DFT results

The (11-20) surface of CsLuS2 [R-3m] (6.0 Å film) was studied in DFT (r2SCAN), where its electron affinity equals 1.82 eV.